DFT results

Task: estimate the GGA-PBEsol result for the neutral point defect In<sub>Sb</sub> (site 3 of 3) in monoclinic In<sub>3</sub>Al<sub>2</sub>Sb<sub>5</sub> (space group No. 8) (30-atom cell, from the pure elements).
Answer: formation energy 1.71 eV

Q: What does SevenNet-l3i5+D3(BJ) (machine-learned potential) give for a neutral Zn vacancy (site 5 of 5) in Cd2Zn5Te7 (space group R3m) (42-atom cell, from the pure elements)?
A: The formation energy is 1.59 eV.

Q: What does r²SCAN give for the neutral point defect V<sub>Li</sub> in tetragonal LiCa<sub>2</sub>NTe (space group No. 123) (30-atom cell, from the pure elements)?
A: The formation energy is 2.28 eV.

Task: estimate the HSE result for a neutral Pt vacancy in La3Pt2Si4 (space group C2/m) (27-atom cell, from the pure elements) (remark: doubtful: it includes the strain energy of another functional's geometry).
Answer: formation energy 3.29 eV

Task: estimate the r2SCAN+D3(BJ) result for the neutral point defect V<sub>Ca</sub> in tetragonal calcium sulphate (space group No. 88) (24-atom cell, from the pure elements).
Answer: formation energy 11.66 eV

Task: estimate the vdW-DF-cx result for a neutral O vacancy (site 4 of 12) in BaPdI4O12 (space group P1) (36-atom cell, from the pure elements) (remark: doubtful: it includes the strain energy of another functional's geometry).
Answer: formation energy 1.25 eV

Task: estimate the r²SCAN result for a neutral Al-on-Si antisite in La3AuAl3Si2 (space group P31m) (27-atom cell, from the pure elements).
Answer: formation energy 0.50 eV

Q: What does GGA-PBEsol give for the neutral point defect P<sub>As</sub> (site 2 of 3) in tetragonal Ga<sub>6</sub>PAs<sub>5</sub> (space group No. 115) (24-atom cell, from the pure elements)?
A: The formation energy is -0.14 eV.

Q: What does GGA-PBEsol give for a neutral Ru vacancy in ScRuRh2B (space group P4/mmm) (30-atom cell, from the pure elements)?
A: The formation energy is 0.79 eV.

Task: estimate the HSE result for a neutral H interstitial in ScAl2 (space group Cmmm) (72-atom cell, Al-rich) (remark: doubtful: it includes the strain energy of another functional's geometry).
Answer: formation energy 0.31 eV

Task: estimate the GGA-PBEsol result for the neutral point defect V<sub>In</sub> in tetragonal InSn<sub>2</sub>Se<sub>4</sub> (space group No. 122) (28-atom cell, from the pure elements).
Answer: formation energy 1.98 eV

Q: What does GGA-PBEsol give for a neutral Ge-on-Se antisite (site 1 of 8) in SnGeSe2 (space group Cm) (48-atom cell, from the pure elements)?
A: The formation energy is 1.58 eV.

Task: estimate the r²SCAN result for the neutral point defect V<sub>Al</sub> in hexagonal Zr<sub>3</sub>PdNiCuAl<sub>3</sub> (space group No. 174) (27-atom cell, from the pure elements).
Answer: formation energy 3.17 eV

Task: estimate the HSE result for the neutral point defect Ga<sub>i</sub> in hexagonal Mg<sub>6</sub>In<sub>2</sub>Ga (space group No. 189) (27-atom cell, from the pure elements) (remark: doubtful: it includes the strain energy of another functional's geometry).
Answer: formation energy 1.64 eV

Task: estimate the r2SCAN+D3(BJ)-ATM result for the neutral point defect v<sub>O</sub> (site 7 of 8) in ζ-vanadium(V) oxide (42-atom cell, O-rich).
Answer: formation energy 1.96 eV

Task: estimate the optB88-vdW result for the neutral point defect V<sub>Pd</sub> (next to 2 Cu, 7 Pd and 3 Sn) in monoclinic Pd<sub>4</sub>CuSn (space group No. 12) (36-atom cell, from the pure elements) (remark: doubtful: it includes the strain energy of another functional's geometry).
Answer: formation energy 0.51 eV

Task: estimate the GGA-PBEsol result for the neutral point defect V<sub>Au</sub> in tetragonal Y<sub>3</sub>Au<sub>2</sub>Ag (space group No. 123) (24-atom cell, from the pure elements).
Answer: formation energy 2.31 eV

Q: What does HSE give for the neutral point defect H<sub>i</sub> in cubic Nb<sub>3</sub>Pd (space group No. 223) (32-atom cell, Nb-rich) (remark: doubtful: it includes the strain energy of another functional's geometry)?
A: The formation energy is -0.10 eV.

Task: estimate the r²SCAN result for a neutral Cu vacancy (next to 5 Al, 2 Cu and 3 Pt) in Pt2Cu3Al4 (space group P2/m) (36-atom cell, from the pure elements).
Answer: formation energy 0.45 eV

Q: What does SevenNet-l3i5 (machine-learned potential) give for a neutral Se-on-As antisite (site 3 of 3) in Sc6As5Se (space group C2/m) (36-atom cell, from the pure elements)?
A: The formation energy is -0.61 eV.

Q: What does r2SCAN+D3(BJ) give for the neutral point defect O<sub>i</sub> in hexagonal Ba<sub>3</sub>Ca<sub>3</sub>As<sub>2</sub>P<sub>4</sub> (space group No. 189) (36-atom cell, from the pure elements) (remark: doubtful: it includes the strain energy of another functional's geometry)?
A: The formation energy is -3.61 eV.

Q: What does AM05 give for a neutral Zn-on-Ag antisite (next to 12 Ag, 1 Ca and 1 Zn) in CaAg11Zn (space group P-1) (26-atom cell, from the pure elements) (remark: doubtful: it includes the strain energy of another functional's geometry)?
A: The formation energy is 0.10 eV.

Q: What does optB88-vdW give for the neutral point defect V<sub>Cd</sub> (next to 6 O) in monoclinic Cd<sub>5</sub>B<sub>3</sub>O<sub>9</sub>F (space group No. 8) (36-atom cell, from the pure elements) (remark: doubtful: it includes the strain energy of another functional's geometry)?
A: The formation energy is 4.60 eV.

Task: estimate the r²SCAN result for the neutral point defect P<sub>Pt</sub> in hexagonal SrLaPt<sub>2</sub>P<sub>2</sub> (space group No. 194) (36-atom cell, from the pure elements).
Answer: formation energy 1.54 eV

Task: estimate the GGA-PBEsol result for a neutral Ti-on-Au antisite in TiPtAu (space group I4mm) (27-atom cell, from the pure elements).
Answer: formation energy 0.97 eV

Q: What does LDA give for the neutral point defect Sb<sub>In</sub> in trigonal InAl<sub>3</sub>P<sub>2</sub>Sb<sub>2</sub> (space group No. 156) (32-atom cell, from the pure elements) (remark: doubtful: it includes the strain energy of another functional's geometry)?
A: The formation energy is 1.74 eV.

Q: What does r²SCAN give for the neutral point defect V<sub>Rh</sub> in cubic RhZnSb (space group No. 216) (24-atom cell, from the pure elements)?
A: The formation energy is 1.25 eV.

Q: What does GGA-PBEsol give for the neutral point defect V<sub>Nb</sub> in rhombohedral Nb<sub>2</sub>Co<sub>3</sub>Cu (space group No. 166) (24-atom cell, from the pure elements) (remark: doubtful: the cells may be in different spin or electronic states, so their differences needn't come from the stated change)?
A: The formation energy is 2.46 eV.

Task: estimate the SG4 result for the neutral point defect V<sub>Al</sub> in triclinic InGa<sub>3</sub>Al<sub>2</sub>As<sub>6</sub> (space group No. 1) (36-atom cell, from the pure elements) (remark: doubtful: it includes the strain energy of another functional's geometry).
Answer: formation energy 3.61 eV

Task: estimate the r²SCAN result for the neutral point defect Mg<sub>Zn</sub> in trigonal Mg<sub>7</sub>Zn (space group No. 156) (72-atom cell, Mg-rich).
Answer: formation energy 0.00 eV

Q: What does rVV10 give for a neutral Te vacancy (site 2 of 8) in WMo2VTe8 (space group P3m1) (36-atom cell, from the pure elements)?
A: The formation energy is 1.93 eV.

Q: What does PET-OMAD-S (machine-learned potential) give for the neutral point defect Zn<sub>As</sub> (next to 1 Hf, 2 La and 3 Zn) in monoclinic LaZnHfAs<sub>3</sub> (space group No. 11) (24-atom cell, from the pure elements)?
A: The formation energy is 1.95 eV.